First-principles data

Within HSE06+D3(BJ), LuHI (R-3m, no. 166) (remark: doubtful: the average over energy may be far from the value at the Fermi level itself, and can even change the other way) is found to have a density of states within about 0.2 eV of the Fermi level of 0.111 states/eV per atom.

Zr2VB4 (Immm, no. 71) was studied in LDA, where its density of states within about 0.2 eV of the Fermi level equals 0.446 states/eV per atom.